DFT results

With PET-OMat-S (machine-learned potential), we obtain for TiNb3Ru in R3m a shear sound speed (polycrystalline) of 2.440 km s⁻¹ and a Debye temperature from elastic wave velocities of 318.9 K.

With SevenNet-l3i5 (machine-learned potential), we obtain for Ti6FeRuRh4 in I4/mmm (remark: doubtful: it relaxed to a cell whose proportions differ from the given one's by over 8%) a shear sound speed (polycrystalline) of 1.904 km s⁻¹ and a Debye temperature from elastic wave velocities of 262.8 K.

With SevenNet-l3i5+D3(BJ) (machine-learned potential), we obtain for RbTaOI2Br2 in C2 a shear sound speed (polycrystalline) of 1.366 km s⁻¹ and a Debye temperature from elastic wave velocities of 144.3 K.

With DFT (PBEsol), we obtain for CaMg2Se3 in Immm a shear sound speed (polycrystalline) of 3.031 km s⁻¹ and a Debye temperature from elastic wave velocities of 357.2 K.

Calculations on Ga3Al4Sb7 in R3m with DFT (PBEsol) yield a shear sound speed (polycrystalline) of 2.499 km s⁻¹ and a Debye temperature from elastic wave velocities of 269.5 K.

With MACE-MPA-0 (machine-learned potential), we obtain for InAl7N5As3 in Pm a shear sound speed (polycrystalline) of 3.184 km s⁻¹ and a Debye temperature from elastic wave velocities of 429.7 K.

With PET-MAD-S 1.6 (machine-learned potential), we obtain for BaSr5Mg2Ag4 in I4/mmm a shear sound speed (polycrystalline) of 1.726 km s⁻¹ and a Debye temperature from elastic wave velocities of 179.9 K.

With DFT (PBEsol), we obtain for CrB-type ZrSi a shear sound speed (polycrystalline) of 4.120 km s⁻¹ and a Debye temperature from elastic wave velocities of 526.1 K.

With DFT (PBEsol), we obtain for SrSnS2 in P2_1/m a shear sound speed (polycrystalline) of 2.356 km s⁻¹ and a Debye temperature from elastic wave velocities of 265.0 K.

Calculations on InGaV2O8 in C2/m with DFT (PBEsol) yield a shear sound speed (polycrystalline) of 3.279 km s⁻¹ and a Debye temperature from elastic wave velocities of 468.0 K.

Calculations on Li2AlInSeS3 in P1 with PET-OMat-S (machine-learned potential) yield a shear sound speed (polycrystalline) of 2.517 km s⁻¹ and a Debye temperature from elastic wave velocities of 295.9 K.

With DFT (PBEsol), we obtain for ZrCo2P2 in I4/mmm a shear sound speed (polycrystalline) of 3.928 km s⁻¹ and a Debye temperature from elastic wave velocities of 562.5 K.

Calculations on Ti2Cu3Ag in P-6m2 with EAM (force field) yield a shear sound speed (polycrystalline) of 2.128 km s⁻¹ and a Debye temperature from elastic wave velocities of 288.3 K.

Calculations on CdHg4SeS2Te2 in Cm with Stillinger-Weber (force field) yield a shear sound speed (polycrystalline) of 1.577 km s⁻¹ and a Debye temperature from elastic wave velocities of 171.9 K.

Calculations on In4BP3Sb2 in Cm with DFT (PBEsol) yield a shear sound speed (polycrystalline) of 2.458 km s⁻¹ and a Debye temperature from elastic wave velocities of 278.1 K.

With MACE-MPA-0 (machine-learned potential), we obtain for Ba2YLuO5 in P1 a shear sound speed (polycrystalline) of 2.583 km s⁻¹ and a Debye temperature from elastic wave velocities of 323.8 K.

With DFT (PBEsol), we obtain for ordered Hf0.75Zr0.25O2 in P1 a shear sound speed (polycrystalline) of 3.284 km s⁻¹ and a Debye temperature from elastic wave velocities of 483.1 K.

With MACE-MPA-0 (machine-learned potential), we obtain for MgZn4Te3Se2 in P1 a shear sound speed (polycrystalline) of 2.031 km s⁻¹ and a Debye temperature from elastic wave velocities of 222.7 K.

With DFT (PBEsol), we obtain for Be2Zn2SeTe3 in Cm a shear sound speed (polycrystalline) of 2.459 km s⁻¹ and a Debye temperature from elastic wave velocities of 284.6 K.

Calculations on Lu4TeS5 in Pm with PET-MAD-S 1.6 (machine-learned potential) yield a shear sound speed (polycrystalline) of 2.057 km s⁻¹ and a Debye temperature from elastic wave velocities of 232.5 K.

With SevenNet-l3i5+D3(BJ) (machine-learned potential), we obtain for BiSbNb2O8 in P-1 a shear sound speed (polycrystalline) of 2.498 km s⁻¹ and a Debye temperature from elastic wave velocities of 344.7 K.

Calculations on InGaAlN3 in Cmc2_1 with DFT (PBEsol) yield a shear sound speed (polycrystalline) of 3.872 km s⁻¹ and a Debye temperature from elastic wave velocities of 557.0 K.

With DFT (PBEsol), we obtain for BaAl2Te2Se2 in Pnc2 a shear sound speed (polycrystalline) of 1.812 km s⁻¹ and a Debye temperature from elastic wave velocities of 191.0 K.

Calculations on GaSc2Al2N5 in C2 with PET-MAD-S 1.6 (machine-learned potential) yield a shear sound speed (polycrystalline) of 4.396 km s⁻¹ and a Debye temperature from elastic wave velocities of 637.1 K.

Calculations on ordered Al0.75In0.25Se in Pm-3m with MACE-MPA-0 (machine-learned potential) yield a shear sound speed (polycrystalline) of 2.155 km s⁻¹ and a Debye temperature from elastic wave velocities of 256.1 K.

Calculations on Rb3La3S3Te2Se in Cm with HISS yield a shear sound speed (polycrystalline) of 2.129 km s⁻¹ and a Debye temperature from elastic wave velocities of 216.3 K.

Calculations on LaAuO3 in Ama2 with DFT (PBEsol) yield a shear sound speed (polycrystalline) of 2.411 km s⁻¹ and a Debye temperature from elastic wave velocities of 326.8 K.

With DFT (PBEsol), we obtain for Sr5CaO6 in C2/m a shear sound speed (polycrystalline) of 3.549 km s⁻¹ and a Debye temperature from elastic wave velocities of 462.2 K.

Calculations on Ta3Nb3As3SbP2 in C2 with DFT (PBEsol) yield a shear sound speed (polycrystalline) of 3.115 km s⁻¹ and a Debye temperature from elastic wave velocities of 400.4 K.

With DFT (PBEsol), we obtain for Fe3Mo3Pt2 in R32 a shear sound speed (polycrystalline) of 2.437 km s⁻¹ and a Debye temperature from elastic wave velocities of 342.4 K.

Calculations on Zr5Cr in P4/mmm with DFT (PBEsol) yield a shear sound speed (polycrystalline) of 2.142 km s⁻¹ and a Debye temperature from elastic wave velocities of 263.5 K.

With HSE06 hybrid DFT, we obtain for Mg2SnS3O in Cm a shear sound speed (polycrystalline) of 2.539 km s⁻¹ and a Debye temperature from elastic wave velocities of 305.0 K.